Calculations on the point defect Mg_i in wolframite-type GaTaO4 (P2/c) with r2SCAN, against HSE06's band edges yield a deepest defect level measured from the nearest band edge of 0.73 eV.